First-principles data

Crystal  Symmetry  System  Theory  Result
ordered NbS0.25Se1.5Te0.25  Cm, No. 8  -  PBEsol+DMFT  largest long-lived d-shell local moment in the paramagnetic state 0.256 μ_B; largest unscreened (instantaneous) d-shell local moment 1.715 μ_B; effective mass enhancement 1.162
VZnGa  P63/mmc, No. 194  at 6 GPa  PBEsol+DMFT  largest long-lived d-shell local moment in the paramagnetic state 1.196 μ_B; largest unscreened (instantaneous) d-shell local moment 2.249 μ_B; effective mass enhancement 2.348
FeInO4  I41md, No. 109  on the lattice of FeAlO4  PBEsol+DMFT  largest long-lived d-shell local moment in the paramagnetic state 2.634 μ_B; largest unscreened (instantaneous) d-shell local moment 2.927 μ_B
Os3Pd4  C2/m, No. 12  on the lattice of Fe3Pd4  PBEsol+DMFT  largest long-lived d-shell local moment in the paramagnetic state 0.033 μ_B; largest unscreened (instantaneous) d-shell local moment 0.807 μ_B; effective mass enhancement 1.029
Ti5Si  R32, No. 155  at 5 GPa  PBEsol+DMFT  largest long-lived d-shell local moment in the paramagnetic state 0.165 μ_B; largest unscreened (instantaneous) d-shell local moment 1.665 μ_B; effective mass enhancement 1.191
MnPt4Pd3  I4/mmm, No. 139  -  PBEsol+DMFT  largest long-lived d-shell local moment in the paramagnetic state 3.962 μ_B; largest unscreened (instantaneous) d-shell local moment 4.070 μ_B
Hf3Pd2Al3  P-62m, No. 189  -1% uniaxial strain along [1-100]  PBEsol+DMFT  largest long-lived d-shell local moment in the paramagnetic state 0.000 μ_B; largest unscreened (instantaneous) d-shell local moment 0.844 μ_B; effective mass enhancement 1.005
Ti4CoCu  P4/mmm, No. 123  +1% biaxial strain in the (110) plane  PBEsol+DMFT  largest long-lived d-shell local moment in the paramagnetic state 0.313 μ_B; largest unscreened (instantaneous) d-shell local moment 1.675 μ_B; effective mass enhancement 1.332
CoPt2Ni9  P4/mmm, No. 123  -  PBEsol+DMFT  largest long-lived d-shell local moment in the paramagnetic state 1.521 μ_B; largest unscreened (instantaneous) d-shell local moment 1.843 μ_B
1T-niobium diselenide  -  +2.4% uniaxial strain along [11-20]  PBEsol+DMFT  largest long-lived d-shell local moment in the paramagnetic state 0.170 μ_B; largest unscreened (instantaneous) d-shell local moment 1.708 μ_B; effective mass enhancement 1.132
ZrV2WN2  I-4m2, No. 119  -  PBEsol+DMFT  largest long-lived d-shell local moment in the paramagnetic state 0.213 μ_B; largest unscreened (instantaneous) d-shell local moment 1.850 μ_B; effective mass enhancement 1.198
epsilon-tricobalt nitride  -  +1.6% biaxial strain in the (10-10) plane, other dimensions held  PBEsol+DMFT  largest long-lived d-shell local moment in the paramagnetic state 0.574 μ_B; largest unscreened (instantaneous) d-shell local moment 1.575 μ_B; effective mass enhancement 2.154
YFeC2  P4/nmm, No. 129  -  PBEsol+DMFT  largest long-lived d-shell local moment in the paramagnetic state 0.602 μ_B; largest unscreened (instantaneous) d-shell local moment 1.845 μ_B; effective mass enhancement 1.653
FeCo  R-3m, No. 166  on the lattice of FePt  PBEsol+DMFT  largest long-lived d-shell local moment in the paramagnetic state 2.541 μ_B; largest unscreened (instantaneous) d-shell local moment 2.781 μ_B
TiTa4Fe5  P4/mmm  -  PBEsol+DMFT  largest long-lived d-shell local moment in the paramagnetic state 0.864 μ_B; largest unscreened (instantaneous) d-shell local moment 1.843 μ_B; effective mass enhancement 1.994
diiron silicide  P-62m, No. 189  at 6 GPa  PBEsol+DMFT  largest long-lived d-shell local moment in the paramagnetic state 0.992 μ_B; largest unscreened (instantaneous) d-shell local moment 1.943 μ_B; effective mass enhancement 2.150